Computed values

1. Sr2Au2PAs [P-6m2], neutral Au on the As site (Au_As), 24-atom cell, from the pure elements: hybrid DFT (HSE06) (remark: doubtful: it includes the strain energy of another functional's geometry) formation enthalpy 1.44 eV
2. HfTi4C2N3 [C2/m], neutral N vacancy (V_N) (next to 2 Hf and 4 Ti), 30-atom cell, from the pure elements: optPBE-vdW (remark: doubtful: it includes the strain energy of another functional's geometry) formation enthalpy 3.07 eV
3. SrAgAl6 [P4/mmm], neutral Ag vacancy (V_Ag), 32-atom cell, from the pure elements: OFR2 (remark: doubtful: it includes the strain energy of another functional's geometry) formation enthalpy 1.25 eV
4. SrAg2SeTe [P3m1], neutral Se on the Ag site (Se_Ag) (next to 3 Ag, 3 Se and 1 Te), 30-atom cell, from the pure elements: DFT (PBEsol) formation enthalpy 1.14 eV
5. Pd2Ni [I4/mmm], neutral H interstitial (H_i), 27-atom cell, Pd-rich: DFT (r2SCAN) (remark: doubtful: the cells may be in different spin or electronic states, so their differences needn't come from the stated change) formation enthalpy -0.05 eV
6. Pd4Ni2Ge2Si [Amm2], neutral Si vacancy (V_Si), 36-atom cell, from the pure elements: DFT (r2SCAN) formation enthalpy 3.38 eV
7. AgSbTe2 [P-3m1], neutral Ag-on-Sb antisite (site 2 of 2), 36-atom cell, from the pure elements: DFT (r2SCAN) formation enthalpy -0.67 eV
8. CaFe2Al3 [Cmcm], neutral Al on the Fe site (Al_Fe), 24-atom cell, from the pure elements: hybrid DFT (HSE06) (remark: doubtful: it includes the strain energy of another functional's geometry) formation enthalpy -0.10 eV
9. W2Si [I4/mcm], neutral Si vacancy (V_Si), 24-atom cell, Si-rich: PET-OMat-S (machine-learned potential) formation enthalpy 1.77 eV
10. Tl2VF6 [Fm-3m], neutral vanadium vacancy (Vac_V), 36-atom cell, from the pure elements: r2SCAN+rVV10 (remark: doubtful: the reference from which the result counts may be unsound) formation enthalpy 9.97 eV
11. Mg6Y2Zr [P6/mmm], neutral H interstitial (H_i), 27-atom cell, from the pure elements: PET-OMat-S (machine-learned potential) formation enthalpy -0.58 eV
12. CaSnAs2O8 [C2/m], neutral O vacancy (V_O) (site 3 of 3), 48-atom cell, from the pure elements: BLYP (remark: doubtful: it includes the strain energy of another functional's geometry) formation enthalpy 2.36 eV
13. TiMoN2 [P63/mmc], neutral Ti on the Mo site (Ti_Mo), 32-atom cell, from the pure elements: rSCAN (remark: doubtful: it includes the strain energy of another functional's geometry) formation enthalpy -2.58 eV
14. MgSc3Pt2 [Pmc21], neutral Mg on the Pt site (Mg_Pt) (next to 4 Mg and 5 Sc), 24-atom cell, from the pure elements: optB88-vdW (remark: doubtful: it includes the strain energy of another functional's geometry) formation enthalpy 3.63 eV
15. V5Cr [P63/mmc], neutral vanadium vacancy (Vac_V) (16-fold site), 36-atom cell, V-rich: hybrid DFT (HSE06) (remark: doubtful: it includes the strain energy of another functional's geometry) formation enthalpy 5.97 eV
16. Ca2Pt3PdSi4 [C222], neutral Pt vacancy (5-fold site), 30-atom cell, from the pure elements: DFT (r2SCAN) (remark: doubtful) formation enthalpy 3.37 eV
17. cesium sulfide [Pnma], neutral Cs vacancy (V_Cs) (4-fold site), 48-atom cell, Cs-rich: DFT (r2SCAN) formation enthalpy 2.62 eV
18. Pd4Ga3Ge [R3], neutral B interstitial, 32-atom cell, from the pure elements: PET-MAD-S 1.6 (machine-learned potential) formation enthalpy 2.40 eV
19. ScHfZn2 [P4/mmm], neutral Zn on the Hf site (Zn_Hf), 32-atom cell, from the pure elements: optPBE-vdW (remark: doubtful: it includes the strain energy of another functional's geometry) formation enthalpy 0.36 eV
20. MoSTe [P3m1], neutral H interstitial (H_i), 36-atom cell, from the pure elements: SevenNet-l3i5 (machine-learned potential) (remark: doubtful: it includes the strain energy of another functional's geometry) formation enthalpy 1.53 eV
21. WMo2VTe8 [P1], neutral Te-on-Mo antisite (site 2 of 2), 24-atom cell, from the pure elements: PET-OMat-S (machine-learned potential) (remark: doubtful: it includes the strain energy of another functional's geometry) formation enthalpy 2.94 eV
22. gold oxychloride [R-3], neutral Cl on the Au site (Cl_Au), 36-atom cell, from the pure elements: DFT (PBEsol) formation enthalpy 1.72 eV
23. MgAg2SiS4 [I-42m], neutral Mg on the Si site (Mg_Si), 32-atom cell, from the pure elements: DFT (LDA) (remark: doubtful: it includes the strain energy of another functional's geometry) formation enthalpy 0.84 eV
24. CdHg6Te7 [R3m], neutral Te vacancy (V_Te) (site 2 of 7), 42-atom cell, from the pure elements: vdW-DF2 (remark: doubtful: it includes the strain energy of another functional's geometry) formation enthalpy 0.29 eV